r2SCAN+SOC predicts that a (001)-oriented surface of HfTiGe (space group I4/mmm) (7.4 Å thick film) has a surface energy of 1.9 J/m².

r2SCAN+rVV10 predicts that a (100)-oriented surface of TiPdNiAu (space group I4̄m2) (9.6 Å thick film) has a surface energy of 2.4 J/m².

PBEsol predicts that V₃RuCN (space group C2) has a volume of 10 Å³ per atom.

r2SCAN predicts that a neutral missing Cd atom in CsK₂CdF₅ (space group Immm) (calculated in a cell of 36 atoms) has a mean outward shift of the defect site's first shell of neighbours of 0.216 Å and a largest shift of a host atom of 0.275 Å.

PBEsol gives a neutral Ca-on-Pt antisite (next to 3 Ca, 2 Ga and 4 Sn) in Ca₂Pt₂GaSn₃ (space group Cm) (calculated in a cell of 32 atoms) a density of states within about 0.4 eV of the Fermi level of 0.382 states/eV per atom.

HSE06 predicts that a (110)-oriented surface of wurtzite-derived Mg₂SbN₃ (space group Cmc2₁) (15.4 Å thick film) has an electron affinity of 3.7 eV.

PBEsol gives N replacing O (next to 4 Gd) in Gd₂Zr₂O₇ pyrochlore (substituted fraction x = 1/28) a lattice constant a of 10.51 Å, a mean distance from the doped site to its 4 nearest neighbours of 2.273 Å and a change in volume per atom of 0.093 %.

HSE06 predicts that a neutral O interstitial in α-cristobalite GeO2 (space group P41212) (24-atom cell) has a largest shift of a host atom of 0.603 Å.

TASK gives a nanosheet of Hf₃TiS₄Se₄ (space group Pm) (2-layer) an ionization potential of 6.1 eV.

PBEsol gives a neutral Sb-on-As antisite (site 2 of 3) in Al₆As₅Sb (space group R3) (48-atom supercell, referenced to the pure elements) a formation energy of 0.7 eV.

r2SCAN gives a neutral missing Pt atom (10-fold site) in Ca₂Pt₆Si₃ (space group P31m) (33-atom supercell, referenced to the pure elements) a formation energy of 1.6 eV.

BEEF-vdW gives AuAgSn₂ (space group P2₁/m) (remark: doubtful: it includes the strain energy of another functional's geometry) a formation energy of 0.0 eV per atom.